Task: estimate the HSE06 result for BaMg3Se4 (P63/mmc).
Answer: calculated E_g^dir 2.516 eV

Q: What does r²SCAN give for CdHgZn2Te4 (I-4)?
A: The calculated E_g^dir is 0.934 eV.